Cu<sub>i</sub> in 4H-SiC (space group No. 186) (4H polytype, charge +1, no free-carrier scattering, 1e20 defects/cm³, averaged over directions) was studied in r2SCAN + T-matrix and Boltzmann transport (remark: this method missed its lab check on dopants that give free carriers; the defect's scattering is probably a little low), where its reduction of the lattice thermal conductivity at 300 K equals 57 % and its added thermal resistivity at 300 K equals 3.1 m K/kW. A vanadium dopant on a Zn site in Ga1 In1 O4 Zn1 (space group No. 160) (ordered model, charge +3, no free-carrier scattering, 1e20 defects/cm³, averaged over directions) was studied in r2SCAN + T-matrix and Boltzmann transport (remark: this method missed its lab check on dopants that give free carriers; the defect's scattering is probably a little low; the real, disordered material conducts heat much less well; probably a little high, from the phonon mesh), where its reduction of the lattice thermal conductivity at 300 K equals 31 % and its added thermal resistivity at 300 K equals 18 m K/kW. Within PBEsol (partly with r2SCAN force constants) + T-matrix and Boltzmann transport, interstitial H in wurtzite GaN (space group P63mc) (charge +1, no free-carrier scattering, 1e20 defects/cm³, averaged over directions) (remark: the same calculation in r2SCAN missed its lab check on dopants that give free carriers; the defect's scattering is probably a little low; rough, as an atom is too loosely held to be harmonic) is found to have a reduction of the lattice thermal conductivity at 300 K of 60 % and an added thermal resistivity at 300 K of 6.6 m K/kW. C<sub>Ga</sub> in beta-Ga<sub>2</sub>O<sub>3</sub> (tetrahedral Ga site, charge +1, C relaxed off the site, no free-carrier scattering, 1e20 defects/cm³, averaged over directions) was studied in HSE06 (partly with r2SCAN force constants) + T-matrix and Boltzmann transport (remark: the same calculation in r2SCAN missed its lab check on dopants that give free carriers; the defect's scattering is probably a little low; probably a little high, from the phonon mesh), where its reduction of the lattice thermal conductivity at 300 K equals 19 % and its added thermal resistivity at 300 K equals 15 m K/kW. Within HSE06 (partly with r2SCAN force constants) + T-matrix and Boltzmann transport, Pt<sub>C</sub> in C (space group No. 227) (charge +2, no free-carrier scattering, 1e20 defects/cm³) (remark: the same calculation in r2SCAN missed its lab check on dopants that give free carriers; from a small supercell, whose images affect the defect strongly) is found to have a reduction of the lattice thermal conductivity at 300 K of 80 % and an added thermal resistivity at 300 K of 1.6 m K/kW. Within PBEsol (partly with r2SCAN force constants) + T-matrix and Boltzmann transport, Sb on B's site in BN (space group F-43m) (neutral, 1e20 defects/cm³) (remark: the same calculation in r2SCAN missed its lab check; from a small supercell, whose images affect the defect strongly) is found to have a reduction of the lattice thermal conductivity at 300 K of 74 % and an added thermal resistivity at 300 K of 3.3 m K/kW. Ge on As's site in zinc-blende GaAs (space group F-43m) (charge -1, no free-carrier scattering, 1e20 defects/cm³) was studied in HSE06 (partly with r2SCAN force constants) + T-matrix and Boltzmann transport (remark: the same calculation in r2SCAN missed its lab check on dopants that give free carriers; the defect's scattering is probably a little low; the change in the bonds probably reaches beyond the atoms calculated), where its reduction of the lattice thermal conductivity at 300 K equals 6.8 % and its added thermal resistivity at 300 K equals 1.6 m K/kW. Ni on Al's site in alpha-Al2O3 (space group R-3c) (charge -1, 2 unpaired electrons, no free-carrier scattering, 1e20 defects/cm³, averaged over directions) was studied in PBEsol (partly with r2SCAN force constants) + T-matrix and Boltzmann transport (remark: the same calculation in r2SCAN missed its lab check on dopants that give free carriers; the defect's scattering is probably a little low; leaves out scattering by the defect's spin or reorientation), where its reduction of the lattice thermal conductivity at 300 K equals 15 % and its added thermal resistivity at 300 K equals 4.7 m K/kW. Zr<sub>In</sub> in bixbyite In<sub>2</sub>O<sub>3</sub> (C2-symmetric In site, charge +1, no free-carrier scattering, 1e20 defects/cm³) was studied in PBEsol (partly with r2SCAN force constants) + T-matrix and Boltzmann transport (remark: the same calculation in r2SCAN missed its lab check on dopants that give free carriers; the defect's scattering is probably a little low), where its reduction of the lattice thermal conductivity at 300 K equals 2.5 % and its added thermal resistivity at 300 K equals 2.0 m K/kW. Within HSE06 (partly with r2SCAN force constants) + T-matrix and Boltzmann transport, N on P's site in zinc-blende GaP (space group F-43m) (neutral, 1e20 defects/cm³) (remark: the same calculation in r2SCAN missed its lab check) is found to have a reduction of the lattice thermal conductivity at 300 K of 26 % and an added thermal resistivity at 300 K of 3.0 m K/kW. Within PBEsol (partly with r2SCAN force constants) + T-matrix and Boltzmann transport, Mo on B's site in cubic BAs (space group F-43m) (charge -1, no free-carrier scattering, 1e20 defects/cm³) (remark: the same calculation in r2SCAN missed its lab check on dopants that give free carriers; from a small supercell, whose images affect the defect strongly) is found to have a reduction of the lattice thermal conductivity at 300 K of 90 % and an added thermal resistivity at 300 K of 7.1 m K/kW. Interstitial Cu in zinc-blende GeSi (space group F-43m) (ordered model, charge +1, no free-carrier scattering, 1e20 defects/cm³) was studied in PBEsol (partly with r2SCAN force constants) + T-matrix and Boltzmann transport (remark: the same calculation in r2SCAN missed its lab check on dopants that give free carriers; the real, disordered material conducts heat much less well), where its reduction of the lattice thermal conductivity at 300 K equals 61 % and its added thermal resistivity at 300 K equals 14 m K/kW. Se<sub>P</sub> in zinc-blende InP (space group No. 216) (charge +1, no free-carrier scattering, 1e20 defects/cm³) was studied in HSE06 (partly with r2SCAN force constants) + T-matrix and Boltzmann transport (remark: the same calculation in r2SCAN missed its lab check on dopants that give free carriers; the defect's scattering is probably a little low), where its reduction of the lattice thermal conductivity at 300 K equals 47 % and its added thermal resistivity at 300 K equals 12 m K/kW. Within PBEsol (partly with r2SCAN force constants) + T-matrix and Boltzmann transport, C<sub>N</sub> in β-Si<sub>3</sub>N<sub>4</sub> (space group No. 176) (2c (on the threefold axis) N site, neutral, 1 unpaired electron, 1e20 defects/cm³, averaged over directions) (remark: the same calculation in r2SCAN missed its lab check; leaves out scattering by the defect's spin or reorientation; this method makes the pure crystal's conductivity far too high; a defect's relative effect may be much too large) is found to have a reduction of the lattice thermal conductivity at 300 K of 13 %. Interstitial Ni in zinc-blende BP (space group F-43m) (neutral, 1e20 defects/cm³) was studied in r2SCAN + T-matrix and Boltzmann transport (remark: this method missed its lab check), where its reduction of the lattice thermal conductivity at 300 K equals 54 % and its added thermal resistivity at 300 K equals 2.4 m K/kW. Sb on Al's site in wurtzite AlN (space group P63mc) (neutral, 1e20 defects/cm³, averaged over directions) was studied in HSE06 (partly with r2SCAN force constants) + T-matrix and Boltzmann transport (remark: the same calculation in r2SCAN missed its lab check), where its reduction of the lattice thermal conductivity at 300 K equals 70 % and its added thermal resistivity at 300 K equals 6.9 m K/kW.